amorphous InGaZnO4 of low density (4.75 g/cm³), Ga atom (neighbours O at 1.82, 1.84, 1.88 and 1.89 Å; nearest metal In at 2.79 Å; 4.7 Å from the defect) at an O vacancy (charge +1; the missing O was bonded to 3 In and 1 Ga; nearest metals In at 2.0 Å, In at 2.3 Å, In at 2.5 Å, Ga at 2.7 Å and Zn at 3.5 Å) by HSE06 on r2SCAN geometries (remark: a learned potential made the glass; this form is never the stable one in HSE06) → net s spin on the atom (in its PAW sphere) 0.004 electrons, net p spin on the atom (in its PAW sphere) 0.003 electrons, net d spin on the atom (in its PAW sphere) 0.001 electrons
gallium zinc oxide (amorphous, 1 Ga per 1 Zn), Ga atom (neighbours O at 1.81, 1.85, 1.93 and 1.97 Å; nearest metal Ga at 3.07 Å; 2.13 Å from the defect) at an O vacancy (charge +1; the missing O was bonded to 1 Ga and 3 Zn; nearest metals Zn at 1.9 Å, Zn at 2.0 Å, Zn at 2.1 Å, Ga at 2.1 Å and Ga at 3.2 Å) by HSE06 on r2SCAN geometries (remark: a learned potential made the glass; this form is never the stable one in HSE06) → net s spin on the atom (in its PAW sphere) 0.003 electrons, net p spin on the atom (in its PAW sphere) 0.003 electrons, net d spin on the atom (in its PAW sphere) 0.003 electrons
amorphous In-Ga-Zn oxide (In:Ga:Zn = 1:2:1), Zn atom (neighbours O at 1.90, 1.94 and 1.99 Å; nearest metal Zn at 2.91 Å; 1.95 Å from the defect) at an O vacancy holding one H (charge 0; as H on metal; the missing O was bonded to 2 In, 1 Ga and 1 Zn; nearest metals In at 1.7 Å, Zn at 1.9 Å, Ga at 2.5 Å, In at 2.7 Å and Zn at 3.9 Å) by r2SCAN (remark: a learned potential made the glass; this form is never the stable one in HSE06) → net s spin on the atom (in its PAW sphere) 0.040 electrons, net p spin on the atom (in its PAW sphere) 0.045 electrons, net d spin on the atom (in its PAW sphere) 0.008 electrons
indium zinc oxide (amorphous, 2 In per 1 Zn), O atom (neighbours In at 2.16 Å (which has 4 O), In at 2.23 Å (6 O), In at 2.32 Å (6 O), In at 2.34 Å (6 O); 4.51 Å from the defect) at an O vacancy holding one H (charge 0; as H on metal; the missing O was bonded to 4 In; nearest metals In at 2.0 Å, In at 2.2 Å, In at 2.2 Å, In at 2.7 Å and Zn at 3.6 Å) by LAK on r2SCAN geometries (remark: a learned potential made the glass; it may ionize in a larger cell; this form is never the stable one in HSE06) → net s spin on the atom (in its PAW sphere) 0.007 electrons, net p spin on the atom (in its PAW sphere) 0.071 electrons
indium gallium oxide (amorphous, 1 In per 5 Ga), In atom (neighbours O at 2.04, 2.06, 2.10, 2.18 and 2.30 Å; nearest metal Ga at 3.25 Å; 5.19 Å from the defect) at an O vacancy (charge +1; the missing O was bonded to 1 In and 2 Ga; nearest metals Ga at 1.5 Å, Ga at 2.0 Å, In at 2.5 Å, Ga at 3.3 Å and Ga at 3.6 Å) by r2SCAN (remark: a learned potential made the glass; this form is never the stable one in HSE06) → net s spin on the atom (in its PAW sphere) 0.005 electrons, net p spin on the atom (in its PAW sphere) 0.002 electrons, net d spin on the atom (in its PAW sphere) 0.000 electrons
a-InGaZnO (In:Ga:Zn = 2:1:3), Zn atom (neighbours O at 1.90, 1.92 and 1.94 Å; nearest metal In at 2.64 Å; 3.81 Å from the defect) at an O vacancy (charge +1; the missing O was bonded to 3 In and 1 Zn; nearest metals In at 2.3 Å, In at 2.4 Å, Zn at 2.5 Å, In at 2.8 Å and Ga at 3.0 Å) by r2SCAN (remark: a learned potential made the glass; this form is never the stable one in HSE06) → net s spin on the atom (in its PAW sphere) 0.006 electrons, net p spin on the atom (in its PAW sphere) 0.033 electrons, net d spin on the atom (in its PAW sphere) 0.035 electrons
a-InGaZnO (In:Ga:Zn = 1:3:2), O atom (neighbours Ga at 1.89 Å (which has 5 O), Ga at 1.92 Å (3 O), Zn at 1.96 Å (4 O), Zn at 2.25 Å (5 O); 3.26 Å from the defect) at an O vacancy holding one H (charge 0; as H on metal; the missing O was bonded to 2 Ga and 1 Zn; nearest metals Ga at 1.7 Å, Ga at 1.8 Å, Zn at 2.0 Å, Ga at 3.5 Å and Zn at 3.6 Å) by LAK on r2SCAN geometries (remark: a learned potential made the glass; this form is never the stable one in HSE06) → net s spin on the atom (in its PAW sphere) 0.004 electrons, net p spin on the atom (in its PAW sphere) 0.048 electrons
a-InGaZnO (In:Ga:Zn = 4:1:1), H atom (neighbours Zn at 1.73 Å (which has 4 O); nearest O at 2.21 and 2.54 Å) at interstitial H (charge 0; as H on metal; nearest metals Zn at 1.7 Å, In at 2.7 Å, In at 2.7 Å, In at 2.8 Å and In at 3.0 Å) by HSE06 on r2SCAN geometries (remark: a learned potential made the glass; this form is never the stable one in HSE06) → net s spin on the atom (in its PAW sphere) 0.235 electrons
a-Ga2O3, H atom (neighbours Ga at 1.71 Å (which has 4 O), Ga at 1.92 Å (3 O), Ga at 2.02 Å (5 O); nearest O at 2.31 and 2.40 Å) at an O vacancy holding one H (charge 0; as H on metal; the missing O was bonded to 4 Ga; nearest metals Ga at 1.6 Å, Ga at 2.0 Å, Ga at 2.2 Å, Ga at 2.2 Å and Ga at 3.3 Å) by HSE06 on r2SCAN geometries (remark: a learned potential made the glass; it may ionize in a larger cell; this form is never the stable one in HSE06) → net s spin on the atom (in its PAW sphere) 0.020 electrons
indium gallium oxide (amorphous, 1 In per 1 Ga), In atom (neighbours O at 2.08, 2.09, 2.10, 2.12 and 2.22 Å; nearest metal Ga at 2.88 Å; 2.6 Å from the defect) at an O vacancy (charge +1; the missing O was bonded to 3 In and 1 Ga; nearest metals Ga at 1.8 Å, In at 2.3 Å, In at 2.6 Å, In at 2.7 Å and Ga at 3.6 Å) by HSE06 on r2SCAN geometries (remark: a learned potential made the glass; this form is never the stable one in HSE06) → net s spin on the atom (in its PAW sphere) 0.002 electrons, net p spin on the atom (in its PAW sphere) 0.001 electrons, net d spin on the atom (in its PAW sphere) 0.001 electrons
indium zinc oxide (amorphous, 1 In per 3 Zn), Zn atom (neighbours O at 1.94, 1.97, 2.03 and 2.24 Å; nearest metal Zn at 2.75 Å; 2.28 Å from the defect) at an O vacancy (charge +1; the missing O was bonded to 2 In and 2 Zn; nearest metals In at 1.8 Å, Zn at 2.3 Å, In at 2.6 Å, Zn at 3.2 Å and Zn at 3.3 Å) by HSE06 on r2SCAN geometries (remark: a learned potential made the glass; it may ionize in a larger cell; this form is never the stable one in HSE06) → net s spin on the atom (in its PAW sphere) 0.004 electrons, net p spin on the atom (in its PAW sphere) 0.005 electrons, net d spin on the atom (in its PAW sphere) 0.004 electrons
a-InGaZnO (In:Ga:Zn = 1:3:6), O atom (neighbours Ga at 1.85 Å (which has 4 O), Zn at 1.89 Å (2 O), Zn at 1.90 Å (4 O); 3.25 Å from the defect) at an O vacancy holding one H (charge 0; as H on metal; the missing O was bonded to 1 Ga and 3 Zn; nearest metals Zn at 1.6 Å, Zn at 1.7 Å, Zn at 1.8 Å, Zn at 3.5 Å and Zn at 3.5 Å) by LAK on r2SCAN geometries (remark: a learned potential made the glass; this form is never the stable one in HSE06) → net s spin on the atom (in its PAW sphere) 0.006 electrons, net p spin on the atom (in its PAW sphere) 0.049 electrons
a-InGaZnO (In:Ga:Zn = 3:1:1), In atom (neighbours O at 2.09, 2.14, 2.16, 2.19 and 2.25 Å; nearest metal In at 3.24 Å; 4.52 Å from the defect) at an O vacancy (charge +1; the missing O was bonded to 1 In and 3 Zn; nearest metals In at 2.1 Å, Zn at 2.2 Å, Zn at 2.5 Å, Zn at 2.7 Å and Zn at 3.3 Å) by LAK on r2SCAN geometries (remark: a learned potential made the glass; it may ionize in a larger cell; this form is never the stable one in HSE06) → net s spin on the atom (in its PAW sphere) 0.005 electrons, net p spin on the atom (in its PAW sphere) 0.000 electrons, net d spin on the atom (in its PAW sphere) 0.000 electrons